Computed values

Cu3Al5 [Pmm2] (-1.5% uniaxial strain along [001]) was studied in EAM (force field), where its V/N equals 13.4 Å^3/atom.
Within PBE, F2HfMoN2 [P-4m2] (in the unit cell of HfZrN2F2) is found to have a calculated E_gap of 0.00 eV.